Computed values

| compound | space group | case | method | ionisation energy [eV] | experiment |
|---|---|---|---|---|---|
| CaZrS3 | Pnma | (010) surface, 7.4 Å film | DFT (LDA) | 5.70 | - |
| LaO3Y | #11 | (010) facet, 3.8 Å film | PBE0@PBE | 6.24 | - |
| HfO4Sn | - | thin (010)-oriented layer, about 7 Å thick ({100} on the underlying tetragonal axes), with Se for the outermost O | HSE06@PBE | 6.27 | - |
| GaIn5Te6 | - | two-dimensional (2D) nanosheet | HSE03 | 5.72 | - |
| C2SiTi | #156 | (11-20) facet, 8.0 Å film | PW91 | 4.17 | - |
| hexagonal Na3Sb | P63/mmc | (0001) surface, 19.1 Å film | DFT-PBE | 2.84 | Na3Sb (P63/mmc): ionisation energy = 3.1 eV (film, effective photoemission threshold of photocathode) |
| θ-Al2O3 | - | (110) facet, 11.4 Å film | PBE+D3(BJ) | 6.35 | - |
| α-Ga2O3 | #167 | (0001) facet, 9.0 Å film | DFT-PBE | 6.85 | - |